Calculated properties

a 4-layer-thick WS$_2$ film with an AbA–CaC–AcA–CaC stacking pattern (sites lettered from the bottom, anions in capitals) was studied in rev-vdW-DF2 with spin-orbit coupling (remark: not checked against measurements), where its projected weight of the lowest-energy conduction band state on layer 1 from the bottom equals 15 %, its projected weight of the lowest-energy conduction band state on layer 2 from the bottom equals 47 %, its projected weight of the lowest-energy conduction band state on layer 3 from the bottom equals 21 % and its projected weight of the lowest-energy conduction band state on layer 4 from the bottom equals 17 %.